At the r2SCAN level, tetragonal BaHf<sub>2</sub>O<sub>6</sub>Sr (P4/mmm, tetragonal) shows a mean atomic volume of 14.1 Å³ per atom.

According to r2SCAN, intermetallic CoNi$_4$Cu$_3$ (P2/m) (+2% isotropic strain within the (001) plane) has a total magnetic moment per atom of 0.49 Bohr magnetons per atom.

At the PET-MAD-S 1.6 (machine-learned potential) level, TlGaTe2 (Ama2) shows a formation energy per atom of -0.36 eV atom⁻¹.

According to PET-OMat-S (machine-learned potential), Pt6AgAu (P4/mmm) (-1.5% biaxial strain in the (001) plane) has a ΔE vs. the undeformed cell of 3.543 meV per atom and a mean in-plane stress (negative in compression) of -2.461 GPa.

At the r²SCAN+SOC level, the cadmium copper arsenide CdCuAs (I4$_1$md) shows a density of electronic states g(E) within roughly 0.2 eV on either side of the Fermi level of 0.309 states/eV per atom.

According to r²SCAN+rVV10, V2Si (I4/mcm) has a density of electronic states g(E) within roughly 0.2 eV on either side of the Fermi level of 1.018 states/eV per atom.

At the AM05 level, KSrSb (P4/nmm) shows a m$_e$* of 0.21 mₑ.

According to PBEsol, the iron cobalt platinum nitride FeCo$_2$PtN (P4/mmm) (+2% isotropic strain within the (001) plane) has a density of electronic states g(E) within roughly 0.2 eV on either side of the Fermi level of 0.911 states/eV per atom, a spin polarization near the Fermi level of -64.29 %, a highest spin moment of any atom of 2.536 Bohr magnetons, an atomic orbital magnetic moment (most magnetic element) of 0.033 Bohr magnetons, a ΔE vs. the undeformed cell of 13.13 meV per atom and a mean in-plane stress (negative in compression) of 9.342 GPa.